Calculated properties

When a C atom (in C4H12N2Ti; bonded to 3 H and N; one of 4 alike) of the adsorbed product of the step Ti(NMe2)3* → Ti(NMe2)2* + NMe2* (earlier: Ti(NMe2)4 dissociates at its bond to NMe2) on clean Ir(111) (at a coverage of 0.98/nm²) is calculated with r2SCAN+rVV10 (remark: the product may have lower forms), the shortest C-H bond distance is 1.09 Å, the longest C-H bond distance is 1.10 Å, the r(C-N) is 1.46 Å and the vertical distance above the highest heavy atom of the adsorbate-free surface is 3.0 Å.

We ran r2SCAN+rVV10 on a C atom (bonded to 3 H and C) of intact adsorbed Pt(MeCp)Me3 on clean Co(0001) (at a coverage of 1.19/nm²) (remark: at best metastable, as a reacted form is lower) and found that its shortest C-H bond distance is 1.09 Å, its longest C-H bond distance is 1.10 Å, its internuclear distance of the carbon-carbon bond is 1.49 Å and its vertical distance above the highest heavy atom of the adsorbate-free surface is 3.4 Å.

When a C atom (in a molecule with no bond to the surface; bonded to 2 H, N and C; one of 3 alike) of intact adsorbed NEt3 on Si(100)(2×1) with 0.5 ML OH and 0.5 ML H paired on each dimer, with OH confined to one side of the row (at a coverage of 0.85/nm²) is calculated with r2SCAN+rVV10 (remark: the surface is metastable, as it has a lower form), the shortest C-H bond distance is 1.09 Å, the longest C-H bond distance is 1.10 Å, the r(C-N) is 1.48 Å, the internuclear distance of the carbon-carbon bond is 1.52 Å and the vertical distance above the highest heavy atom of the adsorbate-free surface is 2.5 Å.

When a C atom (bonded to 3 H and N; one of 6 alike) of intact adsorbed HfCp(NMe2)3 on clean Cu(100) (at a coverage of 0.99/nm²) is calculated with r2SCAN+rVV10, the shortest C-H bond distance is 1.09 Å, the longest C-H bond distance is 1.10 Å, the r(C-N) is 1.46 Å and the vertical distance above the highest heavy atom of the adsorbate-free surface is 2.7 Å.